DFT results

Compound & Case & Functional & Remark & Result \\
\hline
(111) face of silicon with one hydrogen atom chemisorbed on each outermost atom & band of the Si-H stretch of SiH bonded to three Si (5 modes per cell) at the reacting site before the step Si-H* + SiMe3(NMe2) → Si-SiMe3* + HNMe2, 1.2 nm² surface cell & r2SCAN+rVV10 & - & bond length averaged over the stretching bonds 1.495 angstrom; Cartesian interatomic force constant along the bond 15.9 eV/Å² \\
amorphous SiO$_{2}$ surface model (OH coverage = 4.1 nm⁻²) & band of the Si-O stretch of OH bonded to Si (mixed with the motion of the slab's own bonds; the higher in wavenumber of 2 such; 2 modes per cell) at the reacting site after the step O-H* + SiMe2(NMe2)2 → O-SiMe(NMe2)2* + CH4, 1.5 nm² surface cell & rev-vdW-DF2 & one small patch, and a learned potential made the glass; the product may have lower forms & bond length averaged over the stretching bonds 1.616 angstrom \\